Compound, Symmetry, System, Method, Remark, Result
CaAgTeCl, No. 166, -, r2SCAN+D3(BJ), -, volume 26 Å³ per atom
SrB2C2, No. 140, -, DFT-PBEsol, doubtful: the gap is so narrow that the bands may be inverted, electron effective mass 0.78 electron masses
TiNb2Pt, No. 40, -, DFT-PBEsol, -, bulk modulus 210 GPa
Co2AlGe2, P-3m1, -, DFT-HSE06, -, density of states within about 0.2 eV of the Fermi level 0.264 states/eV per atom; shear modulus (Hill average) 76.62 GPa; Young's modulus (Hill average) 197.7 GPa; elastic constant C11 235.7 GPa; elastic constant C12 74.62 GPa; elastic constant C13 113.8 GPa
CaSn2O5, No. 15, -, r2SCAN+D3(BJ)-ATM, -, electron effective mass 0.32 electron masses
Hf2MoFe, No. 225, -, DFT-HSE06, -, density of states within about 0.2 eV of the Fermi level 1.044 states/eV per atom; shear modulus (Hill average) 64.34 GPa; Young's modulus (Hill average) 170.8 GPa; elastic constant C11 313.4 GPa; elastic constant C12 90.49 GPa; elastic constant C44 43.78 GPa
ordered AlP0.5As0.5, No. 115, -2.4% strain applied along the [001] axis, PBEsol on HSE06 bands + spin-orbit coupling, -, "electron mobility at 300 K (mean over directions) 649.6 cm²/(V s); electron mobility at 300 K (along the stress) 842.6 cm²/(V s); hole mobility at 300 K (mean over directions) 231.9 cm²/(V s); hole mobility at 300 K (across the stress, on average) 203.9 cm²/(V s)"
Hf2TiCoV4Ge4, No. 38, at 10 gigapascals, DFT-HSE06, -, density of states within about 0.4 eV of the Fermi level 0.453 states/eV per atom
ordered Rb1.5K0.5Se, No. 115, -, DFT-PBEsol, -, calculated smallest direct gap 1.863 eV
Y3Rh2In, No. 123, -, DFT-r2SCAN, -, density 7.332 g/cm³; mean distance to the nearest neighbour 3.014 Å; lattice constant a 3.405 Å; lattice constant c 11.48 Å; mean distance from the Rh site to its 8 nearest neighbours 2.962 Å
Pb3Hg2SeTe4, No. 166, -, DFT-r2SCAN, -, density 8.620 g/cm³; mean distance to the nearest neighbour 3.100 Å; lattice constant a 4.466 Å; lattice constant c 53.95 Å; mean distance from the Hg site to its 6 nearest neighbours 3.084 Å
NaLiGeF6, No. 149, -, DFT (LDA), doubtful: it includes the strain energy of another functional's geometry, formation energy -2.9 eV per atom
ordered GaTe0.5S0.5, No. 186, -, DFT (LDA), without LO-TO splitting, highest zone-center phonon 319 cm⁻¹
Hf2Ta3VC6, P3m1, -, r2SCAN+SOC, -, calculated band gap 0.0 eV
PtS2Cl2, No. 12, +2.4% strain applied along the [010] axis, r2SCAN+D3(BJ), without LO-TO splitting, highest zone-center phonon 461 cm⁻¹
HfVTi2S8, No. 156, at the lattice parameters of HfZrTi2S8, r2SCAN+rVV10, -, calculated band gap 0.0 eV